Calculated properties

With PBEsol, we obtain for PtSeTe (P21/m) a shortest interatomic contact of 2.542 Å. Calculations on the point defect Sb(C) in AcCN2F (P21/m) (substitution level 1/6) with r2SCAN (remark: doubtful) yield a calculated largest energy gap near the Fermi level of 1.246 eV. Calculations on the neutral point defect He(i) in MnZrO3 (R3c) (simulation box of 40 atoms) with r2SCAN yield a total spin moment per cell of 0.000 Bohr magnetons and a maximum local spin moment of 4.467 Bohr magnetons. With optB88-vdW, we obtain for the point defect Ga(Ge) (site 7 of 9) in Sn2Ge9Si (P3m1) (substitution level 1/36) (remark: doubtful) a total spin moment per cell of 0.341 Bohr magnetons and a maximum local spin moment of 0.022 Bohr magnetons. Calculations on Ti2NbAl3(11-20) (P-3m1) (6.8 Å thick film) with BEEF-vdW yield an E_vac − EF of 4.51 eV. Calculations on the neutral point defect Ag(Sc) in Sc2AgGa (P4/mmm) (simulation box of 32 atoms) with r2SCAN yield an average nearest-neighbor outward relaxation at the defect site of -0.030 Å and a greatest distance moved by any host atom of 0.153 Å. With HSE06, we obtain for Cu2CdO4 (I41/a) a formation energy from the elements of -0.60 eV atom⁻¹. Calculations on ordered PbSe0.6Te0.4(010) (Immm) (12.5 Å thick film) with LDA yield an electron affinity of 3.95 eV. Calculations on Y2Cu8AlGa3 (P-4m2) with r2SCAN yield a R at 589 nm of 52.04 %, a real part of the complex refractive index at 589 nm of 3.312, a real part of the complex refractive index at 193 nm of 1.113 and a 193 nm extinction coefficient of 2.029. Calculations on Nb8Ni3Pt (C2/m) with PBEsol yield a polycrystalline longitudinal sound velocity of 5.470 km s⁻¹, a vt (polycrystal) of 2.653 km s⁻¹ and a θD from the mean sound velocity of 356.3 K. Calculations on Mg8C8GeN15 (R3m) (dopants close together) with r2SCAN yield a lattice parameter a of 13.47 Å, a c of 14.16 Å and a shortest Ge···Ge pair distance d_min of 3.737 Å. Calculations on the neutral point defect Na(Hf) in NaBiHf2O6 (C2/m) (simulation box of 30 atoms) with HSE06 yield a calculated largest energy gap near the Fermi level of 2.017 eV and a calculated electronic gap between occupied and empty levels of 0.000 eV. Calculations on Co3Ga(100) (I4/mmm) (3.6 Å thick film) with PBEsol yield a specific surface energy of 2.28 J/m^2. With mBEEF, we obtain for Au substituting for Mo (11-fold site) in Mo3Al8 (C2/m) (11.1% Au) an electronic DOS in a window of about ±0.4 eV centered on the Fermi energy of 0.265 states/eV per atom. Calculations on CuBiS2(11-20) (R-3m) (10.4 Å thick film) with WC (remark: doubtful: it includes the strain energy of another functional's geometry) yield a specific surface energy of 0.34 J/m^2. Calculations on the point defect Al(Sn) in fluorite-type PtSn2 (Fm-3m) (substitution level 1/16) with OFR2 yield an electronic DOS in a window of about ±0.4 eV centered on the Fermi energy of 0.337 states/eV per atom. With PBEsol, we obtain for Nb4VIr5 (P4/mmm) an electronic DOS in a window of about ±0.2 eV centered on the Fermi energy of 0.899 states/eV per atom, a G_Hill of 120.3 GPa, a VRH-averaged elastic modulus E of 316.3 GPa, an elastic constant C11 of 467.1 GPa, an elastic constant C12 of 150.3 GPa and an elastic constant C13 of 219.4 GPa. Calculations on the (001) surface of Co4InO8 (F-43m) (12.2 Å film) with PBEsol (remark: doubtful) yield a specific surface energy of 0.78 J/m^2. With BEEF-vdW, we obtain for Mg6PtGa2 (P-62m) a calculated band-gap energy of 0.00 eV. Calculations on the point defect Au(Cu) in stannite-type Cu2HgSiTe4 (substitution level 1/8) with GW (G0W0 from r²SCAN) yield a calculated largest energy gap near the Fermi level of 0.332 eV and a calculated electronic gap between occupied and empty levels of 0.332 eV. Calculations on the (11-20) surface of HfV3C4 (R-3m) (7.5 Å film) with BLYP (remark: doubtful: it includes the strain energy of another functional's geometry) yield a specific surface energy of 2.45 J/m^2. With HSE06+D3(BJ), we obtain for a neutral Cl vacancy in ThOHCl (R-3m) (32-atom cell) a calculated largest energy gap near the Fermi level of 3.783 eV, a calculated electronic gap between occupied and empty levels of 1.076 eV, a total spin moment per cell of 1 Bohr magnetons and a maximum local spin moment of 0.046 Bohr magnetons. Calculations on the point defect As(O) (site 1 of 2) in ramsdellite-type TiO2 (substitution level 1/16) with HSE06 yield a calculated largest energy gap near the Fermi level of 0.823 eV, a calculated electronic gap between occupied and empty levels of 0.627 eV, a total spin moment per cell of 1 Bohr magnetons and a maximum local spin moment of 0.428 Bohr magnetons. In the lab, undoped TiO2 (phase not stated) shows a band gap of 3.05 eV (above 800 K). Calculations on Hf3Te(100) (I-4) (11.1 Å thick film) with r2SCAN yield a specific surface energy of 1.65 J/m^2. With PBEsol, we obtain for the point defect Cd(Ga) in SrMgZnGa2 (I-4m2) (substitution level 1/10) a substitution energy of 0.54 eV. Calculations on the neutral point defect La(Ba) in Ba2LaTaO6 (R-3) (30 atoms per supercell, pure elements as reference) with MACE-MPA-0 (machine-learned potential) yield an E_f of -0.43 eV. Calculations on BaZrO3(11-20) (R-3c) (5.9 Å thick film) with r2SCAN yield a specific surface energy of 1.11 J/m^2. With rev-vdW-DF2, we obtain for HfTiSi (P4/nmm) (remark: doubtful: it includes the strain energy of another functional's geometry) a formation energy from the elements of -0.74 eV atom⁻¹. Calculations on a thin film exposing the (010) face of La3Au2As4 (thickness: approx. 8 Å, indexing: ordered cell, substitution: Sb for outermost As) with HSE06 yield a calculated band-gap energy of 0.00 eV. Calculations on the point defect As(Se) in Zn4S2SeTe (I-4) (substitution level 1/5) with PET-OMat-S+D3(BJ) (machine-learned potential) yield a substitution energy of 1.61 eV. With HSE06, we obtain for BaMg2Au2 (I4/mmm) an electronic DOS in a window of about ±0.4 eV centered on the Fermi energy of 0.433 states/eV per atom. Calculations on the point defect Ca(Sr) (5-fold site) in Sr5InGa5 (P-6m2) (substitution level 1/15) with HSE06 yield a substitution energy of -0.09 eV.